First-principles data

Calculations on As substituting for Ge (next to 3 Ge and 1 Si) in Ge3Si (P2/m) (1 in 24) with DFT-r2SCAN yield a substitution energy of 0.54 eV. With DFT-PBE, we obtain for Fe at the Pt position (FePt) (site 1 of 3) in a sheet of Pt₄SSe₇ (on 1 of 8 sublattice sites) a substitution energy of 0.86 eV.